rev-vdW-DF2 predicts that Ir(C2H4)Cp adsorbed on Ir(211) precovered with 4.4 CO per nm² (1.82 nm² of surface per periodic cell) has a net Bader charge on the adsorbate of 0.00 e, a work function change on adsorption of -0.66 eV and a highest harmonic wavenumber of the adsorbate of 3133 cm-1.

rev-vdW-DF2 gives CH3N(CH3)CH2CH surface species on a NiAl(100) slab with aluminum termination a net Bader charge on the adsorbate of -1.55 e, a work function change on adsorption (one adsorbate per 1.0 nm²) of -0.89 eV and a highest harmonic wavenumber of the adsorbate of 3023 cm-1.

rev-vdW-DF2 gives HCHO adsorbed on Mo(110) with an Br precoverage of 6.2 nm⁻² (1.12 nm² of surface per periodic cell) a net Bader charge on the adsorbate of -0.93 e, a work function change on adsorption of 0.05 eV and a highest harmonic wavenumber of the adsorbate of 2963 cm-1.

rev-vdW-DF2 gives Me-amd adsorbed on Ru(10-15) precovered with 3.0 O per nm² (1.35 nm² cell, Me-amd: N,N'-dimethylacetamidinate) a net Bader charge on the adsorbate of -0.25 e, a work function change on adsorption of -0.85 eV and a highest harmonic wavenumber of the adsorbate of 3055 cm-1.

rev-vdW-DF2 gives HI on the (111) face of rhodium precovered by N,N′-dimethylacetamidinate at 2.5 per nm² (1.57 nm² cell, Me-amd: N,N'-dimethylacetamidinate) a net Bader charge on the adsorbate of 0.04 e, a work function change on adsorption of 0.00 eV and a highest harmonic wavenumber of the adsorbate of 1421 cm-1.